Calculated properties

[r2SCAN+rVV10+SOC] Nb2Pd9Sb [P4/mmm], neutral Nb vacancy, 24-atom cell, from the pure elements: defect formation enthalpy ΔHf = 1.58 eV